First-principles data

Cs2SnBrI3 (space group Immm) by HISS => calculated E_g (direct) 1.579 eV, hole conductivity effective mass (directional harmonic mean) 0.167 m_e
CuAl2-type iron digermanide, Pd substituting for Ge, 1 in every 16 substituted by r²SCAN => density of states within about 0.4 eV of the Fermi energy 0.463 states/eV per atom, spin polarization near the Fermi level -19.67 %, total magnetic moment per cell 14.01 μ_B, maximum atom-resolved spin moment 2.081 μ_B
AlLa2Mg (space group P4/mmm), neutral La-on-Al antisite defect, supercell size: 32 atoms by LDA => density of states within about 0.4 eV of the Fermi energy 0.884 states/eV per atom
Cs2F6Tc(11-20) surface (space group P-3m1), t_film = 12.4 Å by vdW-DF3-opt2 (remark: doubtful: the average over energy may be far from the value at the Fermi level itself, and can even change the other way) => density of states within about 0.2 eV of the Fermi energy 1.827 states/eV per atom
Na2Ga2O2SSe (space group Pm), Pb substituting for Na (4-fold site), 1 in 8 by r²SCAN => calculated widest band gap in the vicinity of the Fermi level 1.790 eV, calculated energy gap between occupied and unoccupied states 0.616 eV
Ta4VMoC4 (space group P-1), neutral Ta vacancy (site 1 of 2), 30-atom cell, from the pure elements by r2SCAN+SOC (remark: doubtful: it includes the strain energy of another functional's geometry) => formation enthalpy 3.62 eV
GaIr7 (space group Fm-3m), Ni substituting for Ir (next to 12 Ir), 14.3% Ni substitution by HISS => density of states within about 0.4 eV of the Fermi energy 0.835 states/eV per atom
RhTi3(001) surface (space group Cmcm), t_film = 13.1 Å by HSE06 (remark: doubtful: it includes the strain energy of another functional's geometry) => surface energy per unit area 2.29 J/m^2
Hg3LaMg3Pd6Sr2 (space group F222) by r²SCAN => density of states within about 0.4 eV of the Fermi energy 0.402 states/eV per atom, SrMgPd2Hg–LaMgPd2Hg mixing energy (I-4m2 endmembers as reference) 4.365 meV/atom
Ge2La5Sb (space group Fmmm), neutral Ge self-interstitial, 32-atom cell, chemical potentials of the pure elements by SOGGA (remark: doubtful: it includes the strain energy of another functional's geometry) => formation enthalpy -0.70 eV
tetragonal strontium tungsten oxide(101) surface, t_film = 9.8 Å by PBEsol => calculated band gap E_g 4.61 eV
Bi2Pd4Sr(001) surface (space group P42/mnm), t_film = 10.9 Å by PBEsol => density of states within about 0.2 eV of the Fermi energy 0.657 states/eV per atom
In2TeS (space group Pmn21) by PET-MAD-S 1.6 (machine-learned potential) (remark: doubtful: it relaxed to a cell whose proportions differ from the given one's by over 8%) => formation enthalpy -0.53 eV atom⁻¹
Cu3Fe2Ni3Pt2 (space group Pm) by PBEsol => mass density 11.95 g/cc, mean distance to the closest neighbouring atom 2.481 Å, a 4.506 Å, lattice parameter b 2.611 Å, lattice parameter c 10.37 Å, angle between the a and c axes of the conventional cell 98.38 degrees
Cs2F6RuTl(110) surface (space group Fm-3m), t_film = 6.5 Å by PBEsol => CBM depth below vacuum 3.35 eV
Ir7W (space group Fm-3m), neutral vacancy on the Ir sublattice (next to 10 Ir and 2 W), supercell size: 32 atoms by OFR2 => density of states within about 0.4 eV of the Fermi energy 0.785 states/eV per atom
Hf6C5 (space group R-3m), neutral Hf interstitial, 33-atom cell, C-rich by r2SCAN+SOC (remark: doubtful: it includes the strain energy of another functional's geometry) => formation enthalpy 5.18 eV
AsLiSn (space group R-3m), Ge substituting for As, 12.5% Ge substitution by TPSS => calculated energy gap between occupied and unoccupied states 0.000 eV
Ba6GaSb2 (space group P31m), neutral Ga-on-Sb antisite defect, 27-atom cell, chemical potentials of the pure elements by PET-OMat-S (machine-learned potential) => formation enthalpy 1.91 eV
FrLiMgTe2 (space group I-4m2), neutral vacancy on the Mg sublattice, supercell size: 25 atoms by MS1 => total magnetic moment per cell 2 μ_B, maximum atom-resolved spin moment 0.232 μ_B
BiCa2Pd9 (space group P4/mmm), Zn substituting for Pd (site 1 of 4), 1 in every 18 substituted by MS-B86bl (remark: doubtful: it includes the strain energy of another functional's geometry) => substitution energy -0.19 eV
1T-tantalum disulphide, Pt substituting for Ta, 1 in every 9 substituted by r2SCAN+rVV10 => a 3.400 Å, lattice parameter c 5.871 Å, average distance from the dopant site to its 6 nearest neighbors 2.392 Å, ΔV_atom/V_atom 0.720 %
In6PSb5 (space group C2/m), (100) surface, 12.9 Å film by SG4 (remark: doubtful: it includes the strain energy of another functional's geometry) => surface energy per unit area 0.55 J/m^2
Ca2GeP2 (space group Cmc21) by r2SCAN+D3(BJ) => electron band mass 0.31 m_e
TiSi2 (space group P3212), Ni substituting for Si, 1 in 18 by r²SCAN => substitution energy 1.46 eV
Hf2S4Se4SnTi (space group C2/m) by rev-vdW-DF2 => density of states within about 0.4 eV of the Fermi energy 0.218 states/eV per atom, HfTiS2Se2–HfSnS2Se2 mixing energy (P2/m endmembers as reference) 21.62 meV/atom
AuCsH3(100) surface (space group I4/mmm), t_film = 9.3 Å by HSE06 => surface energy per unit area 0.12 J/m^2
La2RhSn4(010) surface (space group Amm2), t_film = 4.6 Å by optB88-vdW (remark: doubtful: it includes the strain energy of another functional's geometry) => surface energy per unit area 0.93 J/m^2
KPF6 (space group R-3), (11-20) surface, 7.3 Å film by HSE06 => CBM depth below vacuum 1.31 eV
MgO4Ti2 (space group I41/amd), Cd substituting for Ti, 1 in every 8 substituted by r²SCAN => substitution energy 3.60 eV
HfSeTa (space group P4/nmm), 2D form, number of layers: 2 by r2SCAN+D3(BJ) => cleavage energy 0.71 J/m^2
Mg2InVO6 (space group R3) by PBEsol => a 5.165 Å, lattice parameter c 13.79 Å